Calculated properties

| formula | system | theory | remark | result |
|---|---|---|---|---|
| α-BeO | Ca-on-Be substitution | r2SCAN with HSE06 band edges + a polaron self-interaction correction | the carriers may be the host's own; the host's gap may be too narrow | transition level above valence band (+1/0) 1.17 eV; transition level below conduction band (+1/0) 8.39 eV |
| Ta substituting for Cu at the (211) twin boundary in θ-CuAl2 | one solute atom per 0.74 nm² | RPBE | not checked against measurements; a lower, rearranged form isn't counted; may depend strongly on the coverage | Rice-Wang change in the work of separation per solute atom (negative if embrittling) (solute at its most stable site on either fracture surface) -0.02 eV |
| thermal ALD of Al3Ti on Al-terminated Al3Ti(110) from Ti(N(CH3)2)4, then AlH3(N(CH3)3) | doses: 10 Pa for 2 s then 100 Pa for 10 s, with 5 s purges | a mean-field microkinetic model on r2SCAN+rVV10//rev-vdW-DF2 (worse than guessing on published processes) | this model missed its lab check; the model has no sink for the precursor's carbon, so any that stays limits growth; saturation is unsure, as dense layers rebuild the surface; the cycles deposit an excess of the co-reactant's metal, with solid AlN favoured; the co-reactant alone keeps depositing its own metal; the cycles swing, perhaps falsely, and their mean is taken | net Al growth per cycle (400 °C) 310 atoms/nm²; net Ti growth per cycle (400 °C) 0.062 atoms/nm² |
| Si | Se-vacancy complex, most stable geometry for each charge state | r²SCAN | the spin is unsure | lowest principal value of the elastic dipole (positive if it expands the crystal) (charge 0) -8.7 eV; middle principal value of the elastic dipole (positive if it expands the crystal) (charge 0) -8.7 eV; highest principal value of the elastic dipole (positive if it expands the crystal) (charge 0) 0.3 eV |